DFT results

Within B3LYP-D4/C-PCM, the intermediate in the aqueous oxidation of the Si-Si bond of Si(NH2)3-SiH3 (a cluster model of silicon-rich nitride) by HO2⁻ (3 further explicit waters, etchant at 1 mol/L, multistep oxidation; at this point: adduct) is found to have a silicon–silicon separation along the bond to the leaving group of 2.397 Å, an interatomic distance between Si and O in the new bond of 1.888 Å and an angle of the new bond relative to the bond to the leaving group of 81 °.
Within B3LYP-D4/C-PCM, the intermediate in the aqueous oxidation of the Si-Si bond of Si(SiH3)2(OH)-SiH3 (a cluster model of silicon) by H2O2 (4 further explicit waters, etchant at 1 mol/L, multistep oxidation; at this point: adduct) is found to have a silicon–silicon separation along the bond to the leaving group of 2.376 Å.
Within B3LYP-D4/C-PCM, the first transition state in the aqueous cleavage of the Si-Si bond of SiH2-SiH2 in the ring SiH2(SiH2)5 (a cluster model of amorphous silicon) by HF (3 further explicit waters, etchant at 1 mol/L, associative path; at this point: Si-F forms and 2 H transfers) is found to have a silicon–silicon separation along the bond to the leaving group of 2.453 Å, an imaginary frequency magnitude of 332 1/cm, a bond-forming Si–F distance of 1.959 Å and an attack angle relative to the bond to the leaving group of 175 °.
Within B3LYP-D4/C-PCM, the first transition state in the aqueous cleavage of the Si-Si bond of SiH2-SiH2 in the ring SiH2(SiH2)5 (a cluster model of amorphous silicon) by F⁻ (3 further explicit waters, etchant at 1 mol/L, associative path; at this point: Si-F forms) is found to have a silicon–silicon separation along the bond to the leaving group of 2.345 Å, an imaginary frequency magnitude of 92 1/cm, a bond-forming Si–F distance of 2.127 Å and an attack angle relative to the bond to the leaving group of 86 °.
the second transition state in the aqueous cleavage of the Si-Si bond of Si(OH)3-SiH2PH2 (a cluster model of phosphorus-doped silicon) by HF2⁻ (3 further explicit waters, etchant at 1 mol/L, associative path; at this point: Si-Si breaks) was studied in B3LYP-D4/C-PCM, where its silicon–silicon separation along the bond to the leaving group equals 3.122 Å and its imaginary frequency magnitude equals 122 1/cm.
the second intermediate in the aqueous cleavage of the Si-Si bond of SiH2-SiH2 in the ring SiH2(SiH2)5 (a cluster model of amorphous silicon) by F⁻ (3 further explicit waters, etchant at 1 mol/L, associative path; at this point: with the bond broken and a new group on the center) was studied in B3LYP-D4/C-PCM, where its silicon–silicon separation along the bond to the leaving group equals 4.359 Å, its interatomic distance between Si and F in the new bond equals 1.676 Å and its angle of the new bond relative to the bond to the leaving group equals 120 °.
Within B3LYP-D4/C-PCM, the first-formed intermediate of Si-Si bond scission in SiH(SiH3)F-SiH3 (cluster model of silicon) by NH2O⁻ in aqueous solution (3 further explicit waters, etchant at 1 mol/L, associative path; at this point: adduct) is found to have a silicon–silicon separation along the bond to the leaving group of 2.359 Å, an interatomic distance between Si and O in the new bond of 1.858 Å and an angle of the new bond relative to the bond to the leaving group of 89 °.
Within B3LYP-D4/C-PCM, the first transition state in the aqueous cleavage of the Si-Si bond of SiF3-SiH3 (a cluster model of silicon) by water (helped by H3PO4) (3 further explicit waters, etchant at 1 mol/L, associative path; at this point: Si-O forms and 2 H transfers) is found to have a silicon–silicon separation along the bond to the leaving group of 2.344 Å, an imaginary frequency magnitude of 628 1/cm, a bond-forming Si–O distance of 1.886 Å and an attack angle relative to the bond to the leaving group of 90 °.
the second intermediate in the aqueous oxidation of the Si-Si bond of Si(OH)3-SiH2PH2 (a cluster model of phosphorus-doped silicon) by H2O2 (3 further explicit waters, etchant at 1 mol/L, multistep oxidation; at this point: adduct) was studied in B3LYP-D4/C-PCM, where its silicon–silicon separation along the bond to the leaving group equals 2.351 Å.
the second intermediate in the aqueous cleavage of the Si-Si bond of Si(OH)3-Si(SiH3)2GeH3 (a cluster model of SiGe) by OH⁻ (3 further explicit waters, etchant at 1 mol/L, associative path; at this point: with the bond broken and a new group on the center) was studied in B3LYP-D4/C-PCM, where its silicon–silicon separation along the bond to the leaving group equals 4.347 Å.
the intermediate in the aqueous cleavage of the Si-Si bond of SiHF2-SiH3 (a cluster model of silicon) by acid hydrolysis with H3O⁺ (3 further explicit waters, etchant at 1 mol/L, associative path; at this point: adduct) was studied in B3LYP-D4/C-PCM, where its silicon–silicon separation along the bond to the leaving group equals 2.354 Å, its interatomic distance between Si and O in the new bond equals 1.718 Å and its angle of the new bond relative to the bond to the leaving group equals 117 °.
Within B3LYP-D4/C-PCM, the first-formed intermediate of Si-Si bond scission in Si(SiH3)(OH)2-SiH3 (cluster model of silicon) by HF2⁻ in aqueous solution (2 further explicit waters, etchant at 1 mol/L, associative path; at this point: adduct) is found to have a silicon–silicon separation along the bond to the leaving group of 2.357 Å, an interatomic distance between Si and F in the new bond of 1.813 Å and an angle of the new bond relative to the bond to the leaving group of 86 °.
the fourth transition state in the aqueous cleavage of the Si-Si bond of SiF3-SiH(SiH3)2 (a cluster model of silicon) by F⁻ (3 further explicit waters, etchant at 1 mol/L, associative path; at this point: 2 H transfers) was studied in B3LYP-D4/C-PCM, where its silicon–silicon separation along the bond to the leaving group equals 5.245 Å and its imaginary frequency magnitude equals 461 1/cm.
Within B3LYP-D4/C-PCM, the intermediate in the aqueous oxidation of the Si-Si bond of SiF3-SiH3 (a cluster model of silicon) by H2O2 with HF (3 further explicit waters, etchant at 1 mol/L, its parts already together, multistep oxidation; at this point: adduct) is found to have a silicon–silicon separation along the bond to the leaving group of 2.360 Å, an interatomic distance between Si and O in the new bond of 1.791 Å and an angle of the new bond relative to the bond to the leaving group of 87 °.
the first intermediate in the aqueous cleavage of the Si-Si bond of SiH2-SiH2 in the ring SiH2(SiH2)4 (a cluster model of amorphous silicon) by OH⁻ (3 further explicit waters, etchant at 1 mol/L, associative path; at this point: adduct) was studied in B3LYP-D4/C-PCM, where its silicon–silicon separation along the bond to the leaving group equals 2.352 Å, its interatomic distance between Si and O in the new bond equals 1.877 Å and its angle of the new bond relative to the bond to the leaving group equals 96 °.
Int2 of Si-Si bond breaking in SiH(SiH3)2-SiH3 by F⁻ in aqueous solution (cluster model of silicon) (1 further explicit water, etchant at 1 mol/L, associative path; at this point: with the bond broken and a new group on the center) was studied in B3LYP-D4/C-PCM, where its silicon–silicon separation along the bond to the leaving group equals 3.629 Å, its interatomic distance between Si and F in the new bond equals 1.674 Å and its angle of the new bond relative to the bond to the leaving group equals 171 °.
Within B3LYP-D4/C-PCM, the transition state in the aqueous oxidation of the Si-Si bond of Si(SiH3)(OH)2-SiH3 (a cluster model of silicon) by H2SO5 (3 further explicit waters, etchant at 1 mol/L, its parts already together, one-step oxidation; at this point: 2 Si-O bonds form, Si-Si breaks, O-O breaks and 2 H transfers) is found to have a silicon–silicon separation along the bond to the leaving group of 2.397 Å, an imaginary frequency magnitude of 169 1/cm, a bond-forming Si–O distance of 1.930 Å and an attack angle relative to the bond to the leaving group of 78 °.
the second transition state in the aqueous cleavage of the Si-Si bond of SiF3-SiH2BH3⁻ (a cluster model of boron-doped silicon) by F⁻ (3 further explicit waters, etchant at 1 mol/L, associative path; at this point: Si-O forms, Si-Si breaks and H transfer) was studied in B3LYP-D4/C-PCM (remark: continuum solvation is poor at so high a charge), where its silicon–silicon separation along the bond to the leaving group equals 2.715 Å, its imaginary frequency magnitude equals 1492 1/cm, its bond-forming Si–O distance equals 1.855 Å and its attack angle relative to the bond to the leaving group equals 82 °.
Within B3LYP-D4/C-PCM, the second transition state of F⁻-induced Si-Si bond cleavage in the Si cluster model Si(SiH3)(OH)2-SiH3 in aqueous solution (1 further explicit water, etchant at 1 mol/L, associative path; at this point: Si-Si breaks) is found to have a silicon–silicon separation along the bond to the leaving group of 3.625 Å and an imaginary frequency magnitude of 41 1/cm.
the second intermediate in the aqueous cleavage of the Si-Si bond of SiH(SiH3)(OH)-SiH3 (a cluster model of silicon) by OH⁻ with N(CH3)4⁺ (3 further explicit waters, etchant at 1 mol/L, its parts already together, associative path; at this point: with the bond broken and a new group on the center) was studied in B3LYP-D4/C-PCM, where its silicon–silicon separation along the bond to the leaving group equals 4.244 Å.
Within B3LYP-D4/C-PCM, the intermediate in the aqueous oxidation of the Si-Si bond of Si(OH)F-Si on an edge of a ten-atom cage cut from silicon and capped with H, as on a (100) face (a cluster model of silicon) by H2SO5 (3 further explicit waters, etchant at 1 mol/L, its parts already together, multistep oxidation; at this point: adduct) is found to have a silicon–silicon separation along the bond to the leaving group of 2.377 Å.